Computed values

Formula & Symmetry & Method & CBM effective mass [m0] \\
\hline
CsK2InBr6 & R3, #146 & r²SCAN+rVV10 & 0.93 \\
Li2O2 & P-6m2, #187 & r2SCAN meta-GGA & 0.70 \\
K2Cu2NpSe4 & C2/m, #12 & r²SCAN+rVV10 & 7.90 \\
antiperovskite Li3HSe & - & r2SCAN meta-GGA & 0.42 \\
Mg3CoO4 & Cmmm, #65 & r²SCAN+U & 17.00 \\
CuNbO3 & P-1, #2 & r2SCAN meta-GGA & 1.70 \\
Bi2S6O21 & P-1, #2 & r2SCAN meta-GGA & 2.60 \\
La2MgZnSe5 & Cmc21, #36 & r2SCAN meta-GGA & 0.85 \\
Ra3SrPo4 & Cmmm, #65 & r²SCAN+rVV10 & 0.40 \\
AgHgPO4 & Fdd2, #43 & r2SCAN meta-GGA & 0.49 \\
Tl2PbMo2O8 & R-3m, #166 & r2SCAN meta-GGA & 1.90 \\
RhPCl2 & P3m1, #156 & r²SCAN+rVV10 & 0.69 \\